Simulation summary

RPBE//rev-vdW-DF2 run on N(CH3)2 adsorbed on Si-terminated tetragonal MoSi2(112) precovered with 1.2 N(CH3)2 per nm², supercell area of 1.65 nm² (remark: the same calculation in rev-vdW-DF2 missed its lab check on clean surfaces; the clean surface's cell may differ in width) finished: adsorption energy relative to that on the clean surface (positive = destabilized) = 0.09 eV